Calculated properties

LaNbO4 [Pmc21], on the lattice of YNbO4 | DFT-PBE | mean distance to the closest neighbouring atom 2.048 Å | ⟨d⟩ from the La site to its 7 NNs 2.349 Å
Fe3Ni [Pm-3m], constrained to the Fe3Pd lattice | DFT-PBE | mean distance to the closest neighbouring atom 2.636 Å | ⟨d⟩ from the Ni site to its 12 NNs 2.636 Å
Na5Sb5P6H2 [Cm], +1.5% shear strain between [100] and [010] | DFT-PBE | mean distance to the closest neighbouring atom 2.475 Å | shortest Na–neighbor distance in the first coordination shell 2.418 Å | longest center-to-vertex distance in the Na coordination polyhedron 3.780 Å
CeAu4Si2 [Cmmm], +3% biaxial strain in the (100) plane, other dimensions held | DFT-PBE | mean distance to the closest neighbouring atom 2.625 Å | shortest Si–neighbor distance in the first coordination shell 2.415 Å | longest center-to-vertex distance in the Si coordination polyhedron 2.580 Å